Simulation summary

Br3 Cd1 Cl3 Rb1 Sb1 [P1, triclinic] / r2SCAN / mean electronic relative permittivity: 3.238 / long-wavelength refractive index (mean over directions): 1.800
Al2 Ga1 N4 Sc1 [Cmmm, orthorhombic] / r2SCAN+rVV10 / hole mass (harmonic mean over directions): 0.599 m_e
Li1 Pt1 Sc1 Sn1 [F-43m, cubic] / PET-OMAD-S (machine-learned potential) / bulk modulus: 108 GPa
N3 Ti1 V1 Zr1 [P312, trigonal] / PBEsol / density of states within about 0.4 eV of the Fermi level: 0.460 states/eV per atom / spin polarisation near the Fermi level: 11.65 % / shear modulus (Hill average): 160.6 GPa / Young's modulus (Hill average): 401.3 GPa / elastic constant C11: 451.9 GPa / elastic constant C12: 117.8 GPa
As1 Ge1 Se1 [Pnna, orthorhombic] / RS-DDH / calculated smallest direct gap: 2.265 eV
Ta1 Ti1 W2 [F-43m, cubic] / PET-OMAD-S (machine-learned potential) / bulk modulus: 209 GPa
As2 Ga4 In1 P3 [Imm2, orthorhombic], in the InAl4P3As2 lattice / r2SCAN / calculated smallest direct gap: 1.343 eV
Al1 Cu2 Ir1 [P4mm, tetragonal] / r2SCAN / density: 11.38 g/cm³ / mean distance to the nearest neighbour: 2.484 Å / lattice constant a: 3.014 Å / lattice constant c: 5.562 Å / mean distance from the Al site to its 12 nearest neighbours: 2.663 Å